Simulation summary

formula & space group & method & shear modulus [GPa] & Young's modulus [GPa] \\
\hline
La$_{2}$MgNi$_{9}$ & R3m, No. 160 & DFT (r2SCAN) & 50 & 132 \\
Mg7ReO6(O2)5 & P1 & DFT (r2SCAN) & 70 & 175 \\
Ba$_{7}$W$_{16}$SbO$_{48}$ & P1, No. 1 & r2SCAN+U & 29 & 78 \\
La$_{2}$Ni$_{7}$Al$_{3}$ & P2/m, No. 10 & r2SCAN+rVV10 & 54 & 142 \\